According to GGA-PBEsol, a neutral Ni-site vacancy (V_Ni) (site 4 of 4) in TiMoNi4Si9 in Cm, no. 8 (45-site supercell, all Δμ = 0 relative to the elemental phases) has a formation energy of 2.31 eV. According to r2SCAN meta-GGA, a neutral Nb antisite on the Mo site (Nb_Mo) (site 3 of 3) in Nb6Mo5Pt in C2/m, no. 12 (24 atoms/cell) has a density of states within about 0.4 eV of the Fermi level of 0.582 states/eV per atom.